Calculated properties

NiCoSe4 [#10] / PET-OMat-S (machine-learned potential) / isotropic shear modulus μ (Hill approximation) 38.57 GPa / VRH Young's modulus 101.9 GPa
ordered In0.5Ga0.5Se [#160] / PET-MAD-S 1.6+D3(BJ) (machine-learned potential) / isotropic shear modulus μ (Hill approximation) 18.12 GPa / VRH Young's modulus 45.63 GPa / elastic stiffness coefficient c11 82.22 GPa / elastic stiffness coefficient c12 23.71 GPa / elastic stiffness coefficient c13 11.76 GPa / elastic stiffness coefficient c33 43.07 GPa
Co2AgNaO4 [#12] / PBEsol / isotropic shear modulus μ (Hill approximation) 44.20 GPa / VRH Young's modulus 121.3 GPa / ν_H 0.373 / polycrystalline P-wave velocity 5.740 km s⁻¹ / aggregate shear-wave velocity V_S 2.586 km s⁻¹
manganese(II) pyrovanadate (Mn2V2O7) [#12] / CHGNet 0.3.0 (machine-learned potential) / isotropic shear modulus μ (Hill approximation) 18.40 GPa / VRH Young's modulus 50.96 GPa / ν_H 0.385 / polycrystalline P-wave velocity 5.175 km s⁻¹ / aggregate shear-wave velocity V_S 2.240 km s⁻¹ / θ_D from the mean sound velocity 317.8 K
ordered ScMg0.5Zn0.5AlO4 [#44] / rigid-ion Morse (force field) / isotropic shear modulus μ (Hill approximation) 79.33 GPa / VRH Young's modulus 208.5 GPa / maximum phonon frequency at Γ (simulation cell) 850.7 cm⁻¹ / ΔE_mix vs. Imma ScZnAlO4 and Imma ScMgAlO4 0.096 meV/atom
MoW2Si6 [#69] / PET-MAD-S 1.6 (machine-learned potential) / isotropic shear modulus μ (Hill approximation) 174.0 GPa / VRH Young's modulus 404.2 GPa
Cu3Ni2 [#71] / EAM (force field) / isotropic shear modulus μ (Hill approximation) 61.06 GPa / VRH Young's modulus 161.4 GPa
NiCo2Rh3 [#155] / SevenNet-0 (machine-learned potential) / isotropic shear modulus μ (Hill approximation) 63.10 GPa / VRH Young's modulus 168.6 GPa / maximum phonon frequency at Γ (simulation cell) 269.2 cm⁻¹ / ΔE_mix vs. P-6m2 RhCo and P-6m2 RhNi 7.832 meV/atom